First-principles data

DFT-r2SCAN run on delta-hafnium mononitride, Sb substitutional on Hf (Sb_Hf), 1/27 substitution finished: substitution energy = 7.70 eV
DFT-PBEsol run on OsO2Cl2, I substituting for Cl in a sheet, 1 in 8 (remark: doubtful) finished: work function = 6.85 eV
HISS run on ordered K0.5Na0.5CuTe (11-20) surface [P-3m1], 11.0 Å thick film (remark: doubtful: it includes the strain energy of another functional's geometry) finished: surface energy = 0.41 J/m2
DFT-PBEsol run on MgPb4S4Se (100) surface [Imm2], 8.1 Å thick film finished: surface energy = 0.45 J/m2
DFT-r2SCAN run on Mg2YCu2Ge2 (11-20) surface [R-3m], 6.3 Å thick film (remark: doubtful: the cells may differ in a second way, such as a distortion that only some of them made, so their differences needn't come from the stated change) finished: density of states within about 0.2 eV of the Fermi level = 0.437 states/eV per atom
DFT-PBEsol run on CsICl6 [R-3m] finished: calculated smallest direct gap = 2.167 eV
DFT-r2SCAN run on ordered TaW0.2Mo0.8 (110) surface [P4/mmm], 6.8 Å thick film finished: surface energy = 3.04 J/m2
DFT-PBEsol run on In7As2Sb5 [P1], S substitutional on As (S_As) (site 2 of 2), 1/4 substitution (remark: doubtful) finished: substitution energy = -0.25 eV